RhAg2Zn4 (No. 139) was studied in PET-OMat-S (machine-learned potential), where its G_Hill equals 42.50 GPa, its VRH-averaged elastic modulus E equals 111.5 GPa, its single-crystal elastic constant C11 equals 159.7 GPa, its single-crystal elastic constant C12 equals 53.33 GPa, its single-crystal elastic constant C13 equals 82.74 GPa and its single-crystal elastic constant C33 equals 132.4 GPa.
Within SevenNet-0 (machine-learned potential), LaCuAl (No. 189) is found to have a G_Hill of 16.94 GPa, a VRH-averaged elastic modulus E of 46.72 GPa, a single-crystal elastic constant C11 of 79.67 GPa, a single-crystal elastic constant C12 of 47.74 GPa, a single-crystal elastic constant C13 of 59.27 GPa and a single-crystal elastic constant C33 of 95.91 GPa.
Li2CaOSe (No. 123) was studied in SevenNet-l3i5 (machine-learned potential), where its G_Hill equals 36.40 GPa, its VRH-averaged elastic modulus E equals 90.93 GPa, its single-crystal elastic constant C11 equals 99.46 GPa, its single-crystal elastic constant C12 equals 51.50 GPa, its single-crystal elastic constant C13 equals 30.13 GPa and its single-crystal elastic constant C33 equals 121.3 GPa.
Hf2RuAl3 (No. 166) was studied in PET-OMAD-S (machine-learned potential), where its G_Hill equals 67.84 GPa, its VRH-averaged elastic modulus E equals 174.1 GPa, its single-crystal elastic constant C11 equals 215.8 GPa, its single-crystal elastic constant C12 equals 102.1 GPa, its single-crystal elastic constant C13 equals 83.10 GPa and its single-crystal elastic constant C33 equals 237.9 GPa.
AuNi7 (No. 225) was studied in EAM (force field), where its G_Hill equals 69.46 GPa, its VRH-averaged elastic modulus E equals 183.2 GPa, its single-crystal elastic constant C11 equals 221.7 GPa, its single-crystal elastic constant C12 equals 141.9 GPa, its single-crystal elastic constant C44 equals 100.6 GPa and its Poisson's ratio (Hill) equals 0.319.
Within PET-OMat-S+D3(BJ) (machine-learned potential), Ti2Ge5C7 (No. 160) is found to have a G_Hill of 90.90 GPa, a VRH-averaged elastic modulus E of 230.9 GPa, a single-crystal elastic constant C11 of 330.6 GPa, a single-crystal elastic constant C12 of 97.54 GPa, a single-crystal elastic constant C13 of 77.85 GPa and a single-crystal elastic constant C33 of 337.4 GPa.
Within MACE-MPA-0 (machine-learned potential), KSrTlCl6 (P312) is found to have a G_Hill of 6.64 GPa, a VRH-averaged elastic modulus E of 17.67 GPa, a single-crystal elastic constant C11 of 28.28 GPa, a single-crystal elastic constant C12 of 14.92 GPa, a single-crystal elastic constant C13 of 11.26 GPa and a single-crystal elastic constant C33 of 25.25 GPa.
CsSrSb (P4/nmm) was studied in PET-OMat-S+D3(BJ) (machine-learned potential), where its G_Hill equals 7.75 GPa, its VRH-averaged elastic modulus E equals 20.05 GPa, its single-crystal elastic constant C11 equals 29.27 GPa, its single-crystal elastic constant C12 equals 6.96 GPa, its single-crystal elastic constant C13 equals 11.36 GPa and its single-crystal elastic constant C33 equals 28.41 GPa.
Sc4Pd3PtBi4 (No. 215) was studied in PET-OMat-S (machine-learned potential), where its G_Hill equals 39.73 GPa, its VRH-averaged elastic modulus E equals 103.1 GPa, its single-crystal elastic constant C11 equals 126.2 GPa, its single-crystal elastic constant C12 equals 64.33 GPa, its single-crystal elastic constant C44 equals 46.98 GPa and its Poisson's ratio (Hill) equals 0.298.
FeCd2Ag (No. 123) was studied in MACE-MPA-0 (machine-learned potential), where its G_Hill equals 27.66 GPa, its VRH-averaged elastic modulus E equals 74.55 GPa, its single-crystal elastic constant C11 equals 128.3 GPa, its single-crystal elastic constant C12 equals 45.64 GPa, its single-crystal elastic constant C13 equals 70.62 GPa and its single-crystal elastic constant C33 equals 104.0 GPa.
ordered AgInSe0.5Te1.5 (No. 5) was studied in PBEsol, where its G_Hill equals 14.30 GPa, its VRH-averaged elastic modulus E equals 38.91 GPa, its Poisson's ratio (Hill) equals 0.360, its longitudinal acoustic velocity (polycrystalline average) equals 3.310 km s⁻¹, its S-wave velocity of the polycrystalline material equals 1.547 km s⁻¹ and its Debye temperature from elastic wave velocities equals 164.2 K.
TaIr4Al5 (No. 123) was studied in MACE-MPA-0 (machine-learned potential), where its G_Hill equals 99.46 GPa, its VRH-averaged elastic modulus E equals 261.8 GPa, its single-crystal elastic constant C11 equals 387.6 GPa, its single-crystal elastic constant C12 equals 170.0 GPa, its single-crystal elastic constant C13 equals 195.2 GPa and its single-crystal elastic constant C33 equals 266.8 GPa.
In3Al3P2Sb4 (No. 156) was studied in PBEsol, where its G_Hill equals 26.03 GPa, its VRH-averaged elastic modulus E equals 67.22 GPa, its single-crystal elastic constant C11 equals 90.62 GPa, its single-crystal elastic constant C12 equals 36.25 GPa, its single-crystal elastic constant C13 equals 30.89 GPa and its single-crystal elastic constant C33 equals 105.8 GPa.
SrSnF6 (No. 148) was studied in SG4, where its G_Hill equals 11.86 GPa, its VRH-averaged elastic modulus E equals 21.03 GPa, its single-crystal elastic constant C11 equals 21.25 GPa, its single-crystal elastic constant C12 equals -12.04 GPa and its single-crystal elastic constant C13 equals 4.94 GPa.
Ti3W2Zn (No. 65) was studied in MACE-MPA-0 (machine-learned potential), where its G_Hill equals 62.52 GPa, its VRH-averaged elastic modulus E equals 162.2 GPa, its Poisson's ratio (Hill) equals 0.297, its longitudinal acoustic velocity (polycrystalline average) equals 4.612 km s⁻¹, its S-wave velocity of the polycrystalline material equals 2.479 km s⁻¹ and its Debye temperature from elastic wave velocities equals 329.2 K.
ordered Cd0.5Hg0.5Se0.5Te0.5 (No. 156) was studied in PET-OMat-S (machine-learned potential), where its G_Hill equals 13.56 GPa, its VRH-averaged elastic modulus E equals 36.29 GPa, its single-crystal elastic constant C11 equals 56.45 GPa, its single-crystal elastic constant C12 equals 30.95 GPa, its single-crystal elastic constant C13 equals 24.52 GPa and its single-crystal elastic constant C33 equals 63.73 GPa.